AlGa2PAs2 (I-4m2), neutral Al_{Ga}, 30-site supercell, all Δμ = 0 relative to the elemental phases by LDA (remark: doubtful: it includes the strain energy of another functional's geometry) → defect formation enthalpy ΔHf -0.38 eV